Calculated properties

## ZrO2 in the tetragonal P42/nmc structure with Ca replacing 3.12% of the cations, charge-balanced by vacancies on 1.56% of the O sites, -3% biaxial strain relative to the polar phase's (111) plane, lowest-energy orientation for this phase, one Zr31CaO63 SQS cell
r²SCAN+rVV10 results
remark: the tetragonal cell is distorted, and is tetragonal only on average
volume per cation site: 34.29 Å³
mean in-plane stress (positive if tensile): -0.6 GPa

## monoclinic indium gallium zinc oxide (P2/m, no. 10), Se(O), cation-ordered model, O sublattice site surrounded by 2 Ga + 2 Zn at 2.03 Å on average, spin moment 1 μB at charge +1 and 0 μB at charge 0, higher-energy local minimum at charge 0
HSE06 results
remark: one charge is never the lowest (negative U); such barriers missed their lab check, and real ones can be far lower
classical capture barrier from the configuration-coordinate curves (electron capture at charge +1): 0.29 eV
Marcus capture barrier (electron capture at charge +1): 0.36 eV
classical capture barrier from the configuration-coordinate curves (hole capture at charge 0): 0.12 eV
Marcus capture barrier (hole capture at charge 0): 0.08 eV

## non-crystalline SiO2 with 4.1 surface OH groups per square nanometer, reaction O-H* + RuO4 → O-RuO3(OH)* at a full inhibitor layer of trimethoxy(phenyl)silane (bound by SiPh(OMe)3 + H* → SiC8H11O2* + CH4O; 2.1 per nm²), less one molecule per cell,, in-plane cell area 1.45 nm²
HSE06-D3(BJ)//r²SCAN+rVV10 results
remark: not checked against measurements; its electronic state is in doubt; one patch of a glass that a learned potential made; the reference layer relaxed to a lower form; the slab has a lower form
reaction energy (from the separated reactants to the adsorbed products): 0.99 eV

## wurtzite aluminium nitride (P6_3mc, no. 186), Mg(Al), charge -1, atom: N with 3 Al at 1.84 to 1.85 Å and 1 Mg at 2.02 Å, 2.0 Å from the defect
r²SCAN results
Bader charge of N (ground state): -2.37 e
change in the Bader charge of N (from the perfect crystal): 0.03 e

## Co(CO)3 + N2O → CoO(CO)3 + N2 (O transfer, gas phase)
ωB97M-V//ωB97X-D3(BJ) results
remark: this method missed its lab check on activation energies; a lower saddle may exist
activation enthalpy at 298 K (from separated reactants, quartet path): 116.7 kJ/mol

## H-terminated Si(100)-(2×1) (one H per dimer atom) after addition of 3.4 HCl per nm², recoil ejection of SiCl3 from the surface, T = 0 K, supercell area 1.18 nm², outward normal recoil of the whole SiCl3 species, with its Si atom 1.19 Å deeper than the topmost atom and 1 Si–Si bond to the surface
r²SCAN results
remark: this method missed its lab check on differences between elements' cohesive energies
frozen-atom removal energy (to take neutral SiCl3 far away with every atom frozen): 2.91 eV

## non-crystalline Al2O3 with 7.2 surface OH groups per square nanometer, MoO2Cl2 adsorbed on a full inhibitor layer of bis(dimethylamino)dimethylsilane (bound by SiMe2(NMe2)2 + H* → SiC4H12N* + C2H7N; 1.8 per nm²), 1.11 nm² periodic slab, gas held at 10 Pa
transition-state theory on r²SCAN+rVV10 results
remark: not checked against measurements; one patch of a glass that a learned potential made; the slab has a lower form; with estimated vibrations
log10 of the equilibrium fractional coverage by the intact molecule, ignoring reactions (400 °C): -2.5

## CHNH2(ads) → NH2(ads) + CH(ads) on mixed-terminated (Hf/N) HfN(100)
rev-vdW-DF2 results
remark: not checked against measurements; the program warned about an electronic state
reaction energy (each species adsorbed separately): -0.60 eV

## pristine (0001) facet of Ru, ordered monolayer of the phosphonic acid C10H6F17O3P (R-PO(OH)2 → RPO3* + H2, R = 1H,1H,2H,2H-perfluorodecyl), coverage 2.27 molecules nm⁻², 1 per surface cell
r²SCAN+rVV10 on rev-vdW-DF2 geometries results
remark: not checked against measurements
reaction energy per molecule (from the uncoated surface and the gas, negative if favourable): -2.60 eV
work function of the uncoated surface: 5.16 eV

## gaseous Pt(C2H4)(CO)2, name: dicarbonyl(ethylene)platinum
ωB97M-V//ωB97X-D3(BJ) results
C 2p share of the extra electron's orbital in the relaxed anion: 58 %
O 2p share of the extra electron's orbital in the relaxed anion: 19 %
Pt 5d share of the extra electron's orbital in the relaxed anion: 5 %
share of the extra electron's orbital in the relaxed anion that lies outside the free atoms' occupied shells: 17 %
root-mean-square radius of the extra electron's orbital in the relaxed anion: 2.4 Å

## the reaction OH* → H* + O* on N/Ti-terminated TiN(100)
rev-vdW-DF2 results
remark: this method missed its lab check
activation barrier from the adsorbed reactant: 1.09 eV

## pristine (111) facet of Ag, ordered monolayer of the carboxylic acid C19H38O2 (R-COOH → RCOO* + ½ H2, R = octadecyl)
BEEF-vdW on rev-vdW-DF2 geometries results
remark: this kind of calculation missed its lab check
packing density with the lowest energy per molecule (out of 3.97, 4.63 and 5.56): 4.63 molecules/nm²

## aqueous-phase Si–O bond scission in the SiO2 model cluster Si(OH)2F-OSi(OH)3 by H2O with the assistance of H2PO4⁻, with 3 extra explicit water molecules and 1 M etchant, via an associative route
LC-ωPBE-D3(BJ)/SMD//B3LYP-D4 results
remark: this method missed its lab check
Gibbs energy of the reactant complex relative to the separated reactants (25 °C): -19.1 kJ/mol
Gibbs energy of the first transition state relative to the separated reactants (Si-O forms, 25 °C): 24.4 kJ/mol
Gibbs energy of the first intermediate relative to the separated reactants (adduct, 25 °C): 10.6 kJ/mol
Gibbs energy of the second intermediate relative to the separated reactants (adduct, 25 °C): 23.1 kJ/mol
Gibbs energy of the third transition state relative to the separated reactants (H transfer, 25 °C): 40.2 kJ/mol
Gibbs energy of the third intermediate relative to the separated reactants (adduct, 25 °C): 36.9 kJ/mol

## vacancy of Pb at the head-to-tail 90° domain wall on (101) in tetragonal PbTiO3, charge state -2, defect at fractional coordinates (0, 0, 0) of the nonpolar parent cell, one defect per 89 Å² of domain wall
r²SCAN on r²SCAN+rVV10 geometries results
remark: not checked against measurements; a lower bound
barrier for the same area of wall without the defect: 0.047 eV

## cubic iridium (Fm-3m, no. 225), unsupported (111) film with a thickness of 3.11 nm, made, 14 monolayers
PBEsol on rescaled r²SCAN geometries results
remark: this method missed its lab check on elements' work functions
work function: 5.62 eV

## baddeleyite (zirconium oxide), (Ge(Zr) + O(i)) complex, charge 0, on the O site with 4 Zr at 2.15 to 2.27 Å, atom: Zr with 8 O at 2.03 to 2.66 Å, 2.7 Å from the defect
HSE06 ΔSCF on r²SCAN geometries results
remark: such values missed their lab check, which had only other elements
core-level Zr 3d binding-energy shift (relative to the perfect crystal): -0.13 eV

## O vacancy near the interface of Hf0.5Zr0.5O2/SiO2 on the (001) surface of Si, 0.1 Å into the amorphous SiO2 from interface 2, the first interface of SiO2 with Hf0.5Zr0.5O2, total charge 0, reaction: the O vacancy + H2 → 2 H on its cations
r²SCAN+rVV10 + transition-state theory with a kT/h prefactor results
remark: one path at one site in one model; not checked against measurements
log10 of the zero-point-corrected forward rate per second (at 125 °C): 9.5
log10 of the zero-point-corrected forward rate per second (at 400 °C): 11.1
log10 of the zero-point-corrected reverse rate per second (at 125 °C): -17.9
log10 of the zero-point-corrected reverse rate per second (at 400 °C): -5.1

## polar Pca2₁ phase of Hf0.5Zr0.5O2 with 3.12 cat.% Be and compensating vacancies on 1.56% of O sites, (001) film, biaxial strain ε = -2%, one quasi-random cation arrangement in a Zr16Hf15BeO63 cell
LDA results
remark: not checked against measurements
mean static permittivity (at fixed strain): 21.9
static permittivity normal to the film (at fixed strain): 24.2
mean optical permittivity: 5.25
static permittivity along the long axis a (at fixed strain): 18.6
static permittivity along b (at fixed strain): 22.8
static permittivity along the polar axis c (at fixed strain): 24.2

## aurostibite (gold diantimonide), r²SCAN geometry
LAK + Boltzmann transport with a constant mean free path results
remark: the same calculation in r2SCAN missed its lab check
apparent carrier density from the size of the mean Hall coefficient at 295 K: 5.79 ×10²² cm⁻³
Hall mobility at 295 K per nm of mean free path: 0.647 cm²/(V s)

## N vacancy with added 2 F near the interface of Al2O3 on GaN(0001), 1.5 Å deep in GaN, interface 1, Ga-face (0001) GaN/Al2O3
r²SCAN results
remark: one site in one model; the defect moves or rebonds away from this site; includes a wider rearrangement of the stack; not checked against measurements
passivation reaction energy (negative if exothermic) exchanging atoms with F2 molecules (Fermi level at mid-gap of GaN): -7.14 eV
passivation reaction energy (negative if exothermic) from 2 HF, releasing H2 (Fermi level at mid-gap of GaN): -1.50 eV

## cubic cobalt disilicide (Fm-3m, no. 225), random distribution of C on the Si sublattice, c = 2.9/100 per lattice site, or 4% relative to Si sites only
PBEsol results
remark: many defects may have changed form on relaxing
shortest distance from C to the nearest C: 2.80 Å
shortest distance from C to the nearest Co: 1.86 Å
shortest distance from C to the nearest Si: 2.13 Å
shortest distance from Co to the nearest Co: 2.52 Å
shortest distance from Co to the nearest Si: 2.21 Å
shortest distance from Si to the nearest Si: 2.44 Å

## a single Ir adatom on Cu(110) under 3% of biaxial compression
transition-state theory on RPBE with r²SCAN+rVV10's prefactor results
remark: not checked against measurements; the adatom is metastable, as it's lower once it enters or rearranges the surface; the adatom is partly embedded, or the surface buckles under it; the prefactor is assumed, and may be tenfold off
rate per path of hopping in the easiest direction (25 °C): 2.1e+08 s⁻¹
rate per path of hopping in the easiest direction (100 °C): 1.6e+09 s⁻¹
rate per path of hopping in the easiest direction (250 °C): 1.6e+10 s⁻¹
rate per path of hopping in the easiest direction (400 °C): 5.8e+10 s⁻¹

## monoclinic (P21/c) Hf0.5Zr0.5O2 with Ba on 3.12% of the cation sites and compensating vacancies on 1.56% of the O sites, clamped to the polar phase's (001) plane at +3% biaxial strain, in its own lowest orientation, one quasi-random Zr16Hf15BaO63 cell
r²SCAN+rVV10 results
effective coordination number of O: 3.3
mean bond length of O: 2.138 Å

## elementary step Mo(NO)* + * → Mo* + NO* on Mo(321)
harmonic transition-state theory on rev-vdW-DF2 results
remark: this method missed its lab check on barriers
log10 of the backward rate constant in s⁻¹ (300 °C, per site at unit coverages): 9.7

## Ta(110) with Ag in a quarter of its top layer
PBEsol results
remark: the added element's arrangement is assumed
work function: 4.5 eV

## H2O(ads) → OH(ads) + H(ads) on Al-terminated γ-TiAl(110)
RPBE//rev-vdW-DF2 results
activation barrier from the adsorbed reactant: 0.48 eV
energy of the transition state relative to the gas-phase reactant: 0.22 eV

## the gas-phase dissociative electron attachment e⁻ + SiHF2I → SiHFI + F⁻
CCSD(T)//ωB97X-D3(BJ) results
remark: not checked against measurements
thermochemical threshold energy at 0 K: 3.37 eV

## YH2⁻ + H dissociation channel of electron attachment to an isolated YH3 molecule
B2GP-PLYP-D3(BJ)//ωB97X-D3(BJ) results
remark: not checked against measurements
thermochemical threshold energy at 0 K: 2.14 eV

## aminated monoclinic HfO2(001), with 3.8 bridging NH2 and 3.8 bridging OH per nm², band of the wag of NH2 bonded to two Hf (mixed with the twist of NH2 bonded to two Hf; 4 modes per cell), 1.1 nm² per periodic cell
PBEsol results
remark: such values missed their lab check in r2SCAN+rVV10
harmonic wavenumber (intensity-weighted mean): 682 cm-1

## gas-phase dissociative ionization e⁻ + SiMe3(iPr) → SiMe2(iPr) + CH3⁺ + 2 e⁻
CCSD(T)//ωB97X-D3(BJ) results
remark: not checked against measurements
thermochemical threshold energy at 0 K: 13.75 eV

## Se–Xe pair (neutral atoms, isolated), lowest state found, V(r)/(Z_1Z_2e²/4πε_0r)
scalar-relativistic r²SCAN results
remark: not checked against measurements
screening function (3.5 Å apart): -1.68e-06

## monoclinic ZrO2 (P21/c) alloyed with Ti at 6.25% of the metal sites, -1% biaxial strain relative to the polar phase's (111) plane, lowest-energy orientation for this phase, one Zr30Ti2O64 SQS cell
PBEsol results
remark: not checked against measurements; the monoclinic phase is strongly distorted
mean static permittivity (at fixed strain): 25.3
static permittivity normal to the film (at fixed strain, with its long axis at about 55° to the film's normal, its twofold axis at about 55° to the film's normal and the normal within its acute angle): 23.1
mean optical permittivity: 5.39
lowest principal static permittivity (at fixed strain): 18.2
middle principal static permittivity (at fixed strain): 25.0
highest principal static permittivity (at fixed strain): 32.5